Computed values

Task: estimate the r2SCAN meta-GGA result for monoclinic Ag3 Hg2 Mg2 Na2 S14 Tl5 [C2/m].
Answer: magnetic moment 0.00 μB/atom

Q: What does r2SCAN meta-GGA give for Pd5ZnAl5 [P3m1]?
A: The volume is 14.9 Å³/atom.